orthorhombic MgInBr3(001) surface (space group Pnma), d_slab = 15.1 Å by DFT-LDA => ionization potential 6.1 eV
monoclinic Bi2Sb4STe8 (space group Cm), two-dimensional crystal, layer number N = 1 by HSE06+D3 => ionization potential 5.3 eV
thortveitite-type Mn2As2O7(110) surface, d_slab = 15.7 Å by HSE06 hybrid DFT (remark: not the ground state) => ionization potential 6.8 eV
In3Ga2As2Sb3 (space group R3m), (11-20) surface, 8.8 Å film by HSE06 hybrid DFT => ionization potential 5.0 eV
monoclinic CsKO(001) surface (space group C2/m), d_slab = 6.8 Å by DFT (PBEsol) => ionization potential 2.0 eV
ZrS2, two-dimensional crystal by r2SCAN meta-GGA => ionization potential 6.8 eV
monoclinic Rb3BAs2(110) surface (space group C2/c), d_slab = 6.5 Å by r2SCAN meta-GGA => ionization potential 2.7 eV
cubic SrAgBi(110) surface (space group F-43m), d_slab = 12.5 Å by optB88-vdW => ionization potential 3.8 eV
trigonal Tl2ZrF6(10-10) surface (space group P-3m1), d_slab = 21.0 Å by r2SCAN meta-GGA => ionization potential 7.4 eV
tetragonal K3OBr(100) surface (space group P4/mbm), d_slab = 10.9 Å by HSE06 hybrid DFT => ionization potential 2.3 eV
PdCl2, two-dimensional crystal by TASK => ionization potential 6.7 eV
FrNa2SbS4 (space group I-42m), (100) surface, 11.0 Å film by TASK => ionization potential 6.0 eV